According to PBEsol, Pd2TiNiGe2 (P-6m2) has a crystallographic density Dx of 9.062 g/cm³, a nearest-neighbor distance averaged over all atoms of 2.541 Å, an a-axis lattice constant of 4.299 Å, a unit-cell parameter c of 5.321 Å and an average distance from the Ti site to its 3 nearest neighbors of 2.482 Å.